Computed values

Ni₇Ta in P6̄m2 by r2SCAN → DOS within ~0.2 eV of E_F 1.374 states/eV per atom, Hill-averaged shear modulus G_H 85.36 GPa, Young's modulus (Voigt–Reuss–Hill average) 228.2 GPa, single-crystal elastic constant C11 358.6 GPa, single-crystal elastic constant C12 186.6 GPa, single-crystal elastic constant C13 148.9 GPa